DFT results

1. VF3 (C2/c): r2SCAN+U Curie temperature T_C 41 K, T_MF 59 K, θ_CW 59 K, total magnon bandwidth W_mag 29 meV, spin-wave stiffness 35 meV Å², exchange stiffness A 0.55 pJ/m